- Tc2P3 [C2/m, no. 12]: HSE06+SOC Seebeck coefficient at zero doping and 300 K with 1/τ(E) ∝ DOS(E) 11 uV/K, Seebeck coefficient at zero doping and 600 K with 1/τ(E) ∝ DOS(E) 11 uV/K, Seebeck coefficient at zero doping and 900 K with 1/τ(E) ∝ DOS(E) 7 uV/K
- BaAg2GeSe3S [P1, no. 1]: r²SCAN+SOC (remark: The undoped crystal's own electrons and holes change the coefficient by 10 μV/K or more up to 10¹⁹ per cm³ at 900 K, and the second set's often at heavier doping and lower temperature too. Those values hang on the gap, and on giving electrons and holes the same relaxation time. r2SCAN usually makes a gap too narrow. HSE06 gives these bands a gap of 1.13 eV) Seebeck coefficient at zero doping and 300 K with 1/τ(E) ∝ DOS(E) 196 uV/K, Seebeck coefficient at zero doping and 600 K with 1/τ(E) ∝ DOS(E) 126 uV/K, Seebeck coefficient at zero doping and 900 K with 1/τ(E) ∝ DOS(E) 105 uV/K